Computed values

Compound, Case, Method, Remark, ²H C_Q [MHz], η (EFG)
amorphous-phase InGaZnO4, "H atom (neighbours Ga at 1.61 Å (which has 3 O), Zn at 2.02 Å (2 O); nearest O at 2.74 and 2.76 Å) at an O vacancy holding one H (charge -1; as H on metal; the missing O was bonded to 1 Ga and 2 Zn; nearest metals Ga at 1.7 Å, Zn at 1.9 Å, Zn at 2.1 Å, Ga at 3.2 Å and Ga at 3.6 Å)", LAK on r2SCAN geometries, "such values missed their lab check, which had only other elements; a learned potential made the glass; it may ionize in a larger cell; metals trap two of the electrons, and in HSE06 such forms are almost never as stable as charge +1", 0.064, 0.15
In-Zn-O in the amorphous phase (In:Zn at. ratio 1:2), "H atom (of a hydroxyl; nearest O at 0.969 and 2.71 Å; its O has Zn at 1.99 Å (which has 4 O), Zn at 2.04 Å (4 O), Zn at 2.06 Å (4 O)) at interstitial H (charge -1; as a hydroxyl; nearest metals Zn at 2.5 Å, Zn at 2.5 Å, In at 2.5 Å, Zn at 2.6 Å and Zn at 2.8 Å)", LAK on r2SCAN geometries, "such values missed their lab check, which had only other elements; a learned potential made the glass; metals trap two of the electrons, and in HSE06 such forms are almost never as stable as charge +1", 0.291, 0.04
amorphous 1:1:4 indium-gallium-zinc oxide, "H atom (neighbours Zn at 1.70 Å (which has 3 O), In at 1.91 Å (5 O); nearest O at 2.50 and 2.69 Å) at interstitial H (charge -1; as H on metal; nearest metals Zn at 1.7 Å, In at 1.9 Å, Zn at 2.5 Å, In at 2.9 Å and Zn at 3.2 Å)", r2SCAN, "such values missed their lab check, which had only other elements; a learned potential made the glass; usually not the lowest form at this charge", 0.072, 0.06
amorphous-phase Ga2O3, "H atom (neighbours Ga at 1.54 Å (which has 3 O); nearest O at 2.57 and 2.65 Å) at interstitial H (charge -1; as H on metal; nearest metals Ga at 1.5 Å, Ga at 2.7 Å, Ga at 2.9 Å, Ga at 3.1 Å and Ga at 3.4 Å)", HSE06 on r2SCAN geometries, "such values missed their lab check, which had only other elements; a learned potential made the glass; usually not the lowest form at this charge", 0.080, 0.10
amorphous 3:1:1 indium-gallium-zinc oxide, "H atom (of a hydroxyl; nearest O at 0.968 and 2.78 Å; its O has In at 2.25 Å (which has 6 O), In at 2.37 Å (6 O)) at interstitial H (charge -1; as a hydroxyl; nearest metals In at 2.7 Å, In at 2.7 Å, In at 3.0 Å, In at 3.3 Å and In at 3.5 Å)", r2SCAN, "such values missed their lab check, which had only other elements; a learned potential made the glass; it may ionize in a larger cell; metals trap two of the electrons, and in HSE06 such forms are almost never as stable as charge +1", 0.301, 0.08
amorphous 2:3:1 indium-gallium-zinc oxide, "H atom (of a hydroxyl; nearest O at 0.990 and 1.62 Å; its O has Ga at 1.86 Å (which has 4 O), Ga at 2.18 Å (5 O)) at interstitial H (charge -1; as a hydroxyl; nearest metals Ga at 2.5 Å, Ga at 2.6 Å, Ga at 2.6 Å, In at 2.9 Å and In at 2.9 Å)", LAK on r2SCAN geometries, "such values missed their lab check, which had only other elements; a learned potential made the glass; it may ionize in a larger cell; metals trap two of the electrons, and in HSE06 such forms are almost never as stable as charge +1", 0.210, 0.05
amorphous 1:1:2 indium-gallium-zinc oxide, "H atom (of a hydroxyl; nearest O at 0.970 and 2.37 Å; its O has Zn at 2.03 Å (which has 5 O), Zn at 2.07 Å (4 O), In at 2.48 Å (6 O)) at interstitial H (charge -1; as a hydroxyl; nearest metals Zn at 2.4 Å, Zn at 2.5 Å, Zn at 2.6 Å, In at 2.8 Å and Zn at 3.1 Å)", LAK on r2SCAN geometries, "such values missed their lab check, which had only other elements; a learned potential made the glass; it may ionize in a larger cell; metals trap two of the electrons, and in HSE06 such forms are almost never as stable as charge +1", 0.290, 0.05
In-Zn-O in the amorphous phase (In:Zn at. ratio 1:3), "H atom (neighbours Zn at 1.69 Å (which has 3 O), In at 1.87 Å (4 O); nearest O at 2.66 and 2.79 Å) at an O vacancy holding one H (charge +1; as H on metal; the missing O was bonded to 2 In and 2 Zn; nearest metals Zn at 1.8 Å, In at 2.2 Å, In at 2.4 Å, Zn at 2.6 Å and Zn at 3.0 Å)", HSE06 on r2SCAN geometries, "such values missed their lab check, which had only other elements; a learned potential made the glass", 0.071, 0.28
amorphous In-Ga-Zn oxide (In:Ga:Zn = 5:1:3), "H atom (neighbours In at 1.84 Å (which has 4 O), In at 1.98 Å (5 O); nearest O at 2.58 and 2.65 Å) at an O vacancy holding one H (charge +1; as H on metal; the missing O was bonded to 2 In, 1 Ga and 1 Zn; nearest metals In at 2.0 Å, In at 2.2 Å, Zn at 2.5 Å, Ga at 2.8 Å and Zn at 3.6 Å)", HSE06 on r2SCAN geometries, "such values missed their lab check, which had only other elements; a learned potential made the glass; the structure isn't a minimum in HSE06", 0.068, 0.07
In-Ga-O in the amorphous phase (In:Ga at. ratio 1:5), "H atom (neighbours Ga at 1.74 Å (which has 4 O), In at 1.95 Å (5 O); nearest O at 2.43 and 2.58 Å) at interstitial H (charge -1; as H on metal; nearest metals Ga at 1.7 Å, In at 2.0 Å, Ga at 3.1 Å, Ga at 3.2 Å and Ga at 3.2 Å)", r2SCAN, "such values missed their lab check, which had only other elements; a learned potential made the glass; usually not the lowest form at this charge; includes a lasting rearrangement of the glass", 0.045, 0.52
In-Ga-O in the amorphous phase (In:Ga at. ratio 2:1), "H atom (of a hydroxyl; nearest O at 0.966 and 2.09 Å; its O has In at 2.10 Å (which has 6 O), In at 2.17 Å (5 O)) at interstitial H (charge -1; as a hydroxyl; nearest metals In at 2.4 Å, In at 2.5 Å, In at 2.6 Å, Ga at 2.8 Å and In at 3.1 Å)", r2SCAN, "such values missed their lab check, which had only other elements; a learned potential made the glass; the structure isn't a minimum in HSE06; it may ionize in a larger cell; metals trap two of the electrons, and in HSE06 such forms are almost never as stable as charge +1", 0.296, 0.07
amorphous In-Ga-Zn oxide (In:Ga:Zn = 2:1:1), "H atom (neighbours Ga at 1.78 Å (which has 4 O), In at 2.03 Å (5 O); nearest O at 2.40 and 2.59 Å) at interstitial H (charge -1; as H on metal; nearest metals Ga at 1.8 Å, In at 2.0 Å, Zn at 2.5 Å, In at 3.1 Å and Ga at 3.2 Å)", HSE06 on r2SCAN geometries, "such values missed their lab check, which had only other elements; a learned potential made the glass; usually not the lowest form at this charge", 0.034, 0.69
In-Ga-O in the amorphous phase (In:Ga at. ratio 3:1), "H atom (of a hydroxyl; nearest O at 1.007 and 1.71 Å; its O has In at 2.18 Å (which has 5 O), In at 2.25 Å (5 O), In at 2.29 Å (6 O)) at interstitial H (charge +1; as a hydroxyl; nearest metals In at 2.5 Å, In at 2.7 Å, In at 2.7 Å, Ga at 2.8 Å and Ga at 2.9 Å)", HSE06 on r2SCAN geometries, "such values missed their lab check, which had only other elements; a learned potential made the glass; includes a lasting rearrangement of the glass", 0.181, 0.02
amorphous 1:2:1 indium-gallium-zinc oxide, "H atom (neighbours Zn at 1.71 Å (which has 3 O), Zn at 1.71 Å (3 O); nearest O at 2.83 and 2.86 Å) at an O vacancy holding two H (charge +2; as one H on metal and a hydroxyl; the missing O was bonded to 1 Ga and 3 Zn; nearest metals Zn at 1.8 Å, Zn at 1.9 Å, Zn at 2.1 Å, Ga at 2.4 Å and In at 3.4 Å)", LAK on r2SCAN geometries, "such values missed their lab check, which had only other elements; a learned potential made the glass", 0.047, 0.75
amorphous In-Ga-Zn oxide (In:Ga:Zn = 5:1:6), "H atom (neighbours Ga at 1.59 Å (which has 4 O); nearest O at 2.44 and 2.46 Å) at interstitial H (charge -1; as H on metal; nearest metals Ga at 1.6 Å, Ga at 2.4 Å, Zn at 2.4 Å, Zn at 2.9 Å and In at 3.2 Å)", r2SCAN, "such values missed their lab check, which had only other elements; a learned potential made the glass; usually not the lowest form at this charge", 0.065, 0.05
amorphous In-Ga-Zn oxide (In:Ga:Zn = 10:1:1), "H atom (neighbours In at 1.94 Å (which has 5 O), In at 1.96 Å (4 O); nearest O at 2.55 and 2.65 Å) at an O vacancy holding one H (charge +1; as H on metal; the missing O was bonded to 3 In; nearest metals In at 1.9 Å, In at 2.2 Å, In at 2.8 Å, In at 3.3 Å and In at 3.6 Å)", r2SCAN, "such values missed their lab check, which had only other elements; a learned potential made the glass", 0.053, 0.21